{"compound": "Nb₂Co₂GaBi", "space_group": "I4̄2d", "system": "neutral vacancy on the niobium sublattice, 24-atom cell", "method": "r2SCAN", "remark": "doubtful", "mean radial displacement of the defect's first coordination shell (positive outward) [Å]": -0.011, "maximum host-atom displacement [Å]": 0.107}
{"compound": "Ni₂AuInSb", "space_group": "P3m1", "system": "neutral vacancy on the gold sublattice, 45-atom cell", "method": "r2SCAN", "mean radial displacement of the defect's first coordination shell (positive outward) [Å]": -0.097, "maximum host-atom displacement [Å]": 0.289}
{"compound": "Au₂AgTe₄", "space_group": "C2/c", "system": "neutral gold antisite on the silver site, 28-atom cell", "method": "r2SCAN", "mean radial displacement of the defect's first coordination shell (positive outward) [Å]": -0.090, "maximum host-atom displacement [Å]": 0.092}
{"compound": "CrAs2", "space_group": "Pnn2", "system": "neutral As vacancy, 36-atom cell", "method": "PBEsol", "mean radial displacement of the defect's first coordination shell (positive outward) [Å]": -0.062, "maximum host-atom displacement [Å]": 0.252}
{"compound": "NiCu₅Al₄", "space_group": "Cm", "system": "neutral vacancy on the aluminum sublattice (next to 2 Al, 8 Cu and 1 Ni), 30-atom cell", "method": "r2SCAN", "mean radial displacement of the defect's first coordination shell (positive outward) [Å]": -0.016, "maximum host-atom displacement [Å]": 0.155}
{"compound": "Au₃CuSn₄", "space_group": "P3̄m1", "system": "neutral vacancy on the gold sublattice (site 3 of 4), 48-atom cell", "method": "r2SCAN", "mean radial displacement of the defect's first coordination shell (positive outward) [Å]": -0.121, "maximum host-atom displacement [Å]": 0.126}
{"compound": "CuGaSn3O8", "space_group": "Cm", "system": "neutral O vacancy (site 2 of 6), 26-atom cell", "method": "r2SCAN", "mean radial displacement of the defect's first coordination shell (positive outward) [Å]": 0.041, "maximum host-atom displacement [Å]": 0.416}
{"compound": "TiIrCo2", "space_group": "P4/mmm", "system": "neutral Co-on-Ir antisite, 32-atom cell", "method": "r2SCAN", "mean radial displacement of the defect's first coordination shell (positive outward) [Å]": -0.034, "maximum host-atom displacement [Å]": 0.056}